DFT results

With scalar-relativistic r2SCAN, we obtain for a neutral He atom interacting with a neutral Cl atom in vacuum (lowest electronic state found, unrestricted calculation) a S² expectation value at an internuclear distance of 2 Å of 0.76, a S² expectation value at an internuclear distance of 2.2 Å of 0.76, a S² expectation value at an internuclear distance of 2.4 Å of 0.76 and a S² expectation value at an internuclear distance of 2.6 Å of 0.76. With scalar-relativistic r2SCAN, we obtain for a neutral Zr atom interacting with a neutral Ba atom in vacuum (lowest electronic state found, unrestricted calculation) a S² expectation value at an internuclear distance of 1.4 Å of 6.01, a S² expectation value at an internuclear distance of 1.5 Å of 6.01, a S² expectation value at an internuclear distance of 1.6 Å of 6.01, a S² expectation value at an internuclear distance of 1.8 Å of 6.02, a S² expectation value at an internuclear distance of 2 Å of 6.04 and a S² expectation value at an internuclear distance of 2.2 Å of 12.01.